self-diffusion in the ruthenium crystal lattice
functional: RPBE+D4
remark: the same calculation in r2SCAN missed its lab check
migration barrier of the Ru vacancy: 2.37 eV
migration barrier of the Ru self-interstitial: 0.17 eV